Calculated properties

Crystal, Space group, Method, Formation enthalpy [eV/atom]
TiNH, F-43m, r2SCAN+rVV10, -1.03
potassium bismuth fluoride K2BiF5, #63, r²SCAN, -2.83
YHS, P-6m2, r2SCAN+D4, -1.82
Cl2I2Rb2Yb, #139, r2SCAN+rVV10, -2.15
calcium silicide Ca2Si3, #63, r²SCAN, -0.49
Cu2ZnGa intermetallic, #129, r²SCAN, -0.05
Sc2Pt2Hg, P4mm, r2SCAN+rVV10, -1.00
AsB2Ca2Ir5, #127, r²SCAN, -0.49